formula; method; remark; net magnetization [Bohr magnetons per atom]
CsCl-type HfCo; DFT-PBE; not the ground state; 0.46